## ZrMo<sub>3</sub>Hf<sub>2</sub>Ta<sub>2</sub>C<sub>4</sub>N<sub>4</sub> (C2/m, no. 12)
r²SCAN results
remark: doubtful: the cell and its end members may not have kept one structure
mixing energy relative to Zr<sub>2</sub>HfTaC<sub>2</sub>N<sub>2</sub> and Mo<sub>2</sub>HfTaC<sub>2</sub>N<sub>2</sub> in the C2/m structure: -6.583 meV atom⁻¹

## ZrMoHfTaC<sub>2</sub>N<sub>2</sub> (C2/m, no. 12)
r2SCAN+rVV10 results
remark: doubtful: it includes the strain energy of another functional's geometry
mixing energy relative to Zr<sub>2</sub>HfTaC<sub>2</sub>N<sub>2</sub> and Mo<sub>2</sub>HfTaC<sub>2</sub>N<sub>2</sub> in the C2/m structure: -43.12 meV atom⁻¹